DFT results

Calculations on a Ru_{Hf} center in monoclinic HfO2 (spin-3/2 center with charge +1 and roughly C1 symmetry) with HSE06 yield a net spin on all the Hf atoms of 0.03 electrons, a net spin on all the O atoms of 0.81 electrons and a net spin on all the Ru atoms of 2.16 electrons.